First-principles data

r²SCAN gives Sr3SnHfTiO9 (space group Amm2) (remark: doubtful: it includes the strain energy of another functional's geometry) an energy relative to the composition-weighted average of Sr₃SnTi₂O₉ and Sr₃SnHf₂O₉ in their Cmmm forms of 3.308 meV per atom.